DFT results

- Pb2UTeO8 (P21/c): r²SCAN energy separation between the two highest valence bands 0.19 eV
- BaNdAuSe2S (Cmcm): r2SCAN+rVV10 energy separation between the two highest valence bands 0.10 eV
- Sm₃CuSiS₇ (P6₃): r²SCAN energy separation between the two highest valence bands 0.00 eV
- YAgOS (R-3m): r²SCAN energy separation between the two highest valence bands 0.00 eV
- AlGeBr₅ (Cc): r2SCAN+rVV10 energy separation between the two highest valence bands 0.40 eV
- PbIn2I8 (C2/m): r2SCAN+rVV10 energy separation between the two highest valence bands 0.00 eV
- RbHgAuS₂ (rubidium mercury gold sulfide) (P2/c): r2SCAN+rVV10 energy separation between the two highest valence bands 0.55 eV
- LiInTeSe (I212121): r2SCAN+rVV10 energy separation between the two highest valence bands 0.00 eV
- CsRb₂H₃ (cesium rubidium hydride) (P3̄m1): r2SCAN+rVV10 energy separation between the two highest valence bands 0.42 eV
- K₂ZnCr₂O₈·2H₂O (C2/c): r²SCAN energy separation between the two highest valence bands 0.00 eV
- C₁₄H₁₄N₄O₇ (P2₁): r2SCAN+rVV10 energy separation between the two highest valence bands 0.18 eV
- C₁₆H₁₄I₂N₂ (P2₁/c): r2SCAN+rVV10 energy separation between the two highest valence bands 0.00 eV